- MnP-type RuAs: AM05 DOS within ~0.2 eV of E_F 0.730 states/eV per atom
- TaVSe₅ [I4mm], at a pressure of 0.5 GPa: DFT-LDA DOS within ~0.2 eV of E_F 0.657 states/eV per atom
- Ta2CrV2N5 [P3m1], -0.5% uniaxial strain along [0001]: GGA-PBEsol DOS within ~0.2 eV of E_F 0.238 states/eV per atom, strain energy 0.653 meV atom⁻¹, uniaxial tensile stress (negative in compression) -4.234 GPa
- LiMgPtSn [F-43m]: GGA-PBEsol DOS within ~0.2 eV of E_F 0.269 states/eV per atom, Fermi-surface average of v_F 9.735 10⁵ m/s, VRH shear modulus G 45.64 GPa, Hill Young's modulus E_H 118.5 GPa, elastic modulus C11 125.6 GPa, elastic modulus C12 83.71 GPa
- CoAgAl₆ [P-6m2]: RPBE DOS within ~0.2 eV of E_F 0.501 states/eV per atom
- Ba4AlSn3 [Pmm2], +3.6% biaxial strain in the (001) plane: revTPSS DOS within ~0.2 eV of E_F 0.553 states/eV per atom
- ordered Zr₀.₂₅Ti₀.₇₅N [Pm-3m]: RPBE DOS within ~0.2 eV of E_F 0.449 states/eV per atom
- ordered PtGe₀.₅Si₀.₅ [Pmn2₁], ε_biax = -1.5% in the (010) plane: AM05 (remark: doubtful: the k-mesh, or the interpolation on it, may be too coarse) DOS within ~0.2 eV of E_F 0.248 states/eV per atom
- CaCu5-type ThNi₅: r²SCAN DOS within ~0.2 eV of E_F 0.790 states/eV per atom, spin polarization ratio near the Fermi energy -50.86 %, highest spin moment of any atom 0.360 μB
- ordered PdHg₀.₅Mg₀.₅O₂ [C2/m]: DFT-LDA DOS within ~0.2 eV of E_F 0.586 states/eV per atom
- Ta₂ZrSi₆ [C222]: GGA-PBE DOS within ~0.2 eV of E_F 0.216 states/eV per atom
- TaPt₃ [Pmmn], ε_biax = -1% in the (001) plane: r²SCAN DOS within ~0.2 eV of E_F 0.511 states/eV per atom, strain energy 4.707 meV atom⁻¹, mean in-plane normal stress in the tension-positive convention -4.843 GPa